DFT results

Calculations on MgAg5Zn6 in Immm with r²SCAN yield a lightness (L*) of 88, a CIE a* of 2, a colour coordinate b* of 0.00 and a colour coordinate C* (CIELAB) of 2.
Calculations on La₅NiGe₂ in Pbam, orthorhombic with r²SCAN yield a lightness (L*) of 76, a CIE a* of 0.00, a colour coordinate b* of 3 and a colour coordinate C* (CIELAB) of 3.
Calculations on MgNbNi₂ in Fm3̄m, cubic with r²SCAN yield a lightness (L*) of 78, a CIE a* of 2, a colour coordinate b* of 0.00 and a colour coordinate C* (CIELAB) of 2.
Calculations on LaNiRh₂Ga₄ in R3̄m, rhombohedral with r²SCAN yield a lightness (L*) of 75, a CIE a* of 1, a colour coordinate b* of 3 and a colour coordinate C* (CIELAB) of 3.